First-principles data

formula  symmetry  system  theory  remark  result
zinc-blende ZnS  F4̄3m, No. 216  Hᵢ defect, net spin 1 μB at charge 0 and 0 μB at charge -1  DFT-HSE06  one charge is never the lowest (negative U); such barriers missed their lab check, and real ones can be far lower  classical capture barrier from the configuration-coordinate curves (electron capture at charge 0) 0.29 eV; Marcus capture barrier (electron capture at charge 0) 0.16 eV; Marcus capture barrier (hole capture at charge -1) 0.15 eV
molybdenite (molybdenum disulfide)  P6₃/mmc, No. 194  C_S defect, net spin 0 μB at charge 0 and 1 μB at charge -1  DFT-r2SCAN  from an extrapolated curve; such barriers missed their lab check, and real ones can be far lower  classical capture barrier from the configuration-coordinate curves (electron capture at charge 0) 0.31 eV
wurtzite GaN  P63mc  Li on Ga's site next to Sc on Ga's site, net spin 3 μB at charge +1 and 2 μB at charge 0  DD-r2SCAN  the same atoms are lower as another defect; the spin is unsure; the carrier changes its orbital on the way; from an extrapolated curve; such barriers missed their lab check, and real ones can be far lower  classical capture barrier from the configuration-coordinate curves (hole capture at charge 0) 0.04 eV; Marcus capture barrier (hole capture at charge 0) 0.04 eV
wurtzite ZnO  P63mc  Sb on Zn's site, net spin 0 μB at charge +3 and 1 μB at charge +2, in a metastable form at charge +2  DFT-r2SCAN  one charge is never the lowest (negative U); such barriers missed their lab check, and real ones can be far lower  classical capture barrier from the configuration-coordinate curves (hole capture at charge +2) 0.00 eV